Co4NbMn (F-43m), (1+1) SL by PBEsol+DMFT => largest lasting moment of a d shell in the paramagnet 3.606 μB, largest instantaneous moment of a d shell 3.755 μB
ordered Ta2Mo0.5W0.5Fe (P4/mmm), (1+1) SL by PBEsol+DMFT => largest lasting moment of a d shell in the paramagnet 0.486 μB, largest instantaneous moment of a d shell 1.785 μB, mass enhancement of the quasiparticles 1.379
AuPd (Pm-3m), (1+1) SL by PBEsol+DMFT => largest lasting moment of a d shell in the paramagnet 0.043 μB, largest instantaneous moment of a d shell 0.648 μB, mass enhancement of the quasiparticles 1.057
B27-TiB by PBEsol+DMFT => largest lasting moment of a d shell in the paramagnet 0.116 μB, largest instantaneous moment of a d shell 1.576 μB, mass enhancement of the quasiparticles 1.145
MnTe (Fm-3m) by PBEsol+DMFT (remark: not the ground state) => largest lasting moment of a d shell in the paramagnet 3.994 μB, largest instantaneous moment of a d shell 4.071 μB